{"compound": "vanadium aluminium carbide MAX phase", "space_group": "P6_3/mmc", "method": "SCAN+rVV10", "volume [Å³ per atom]": 11.7}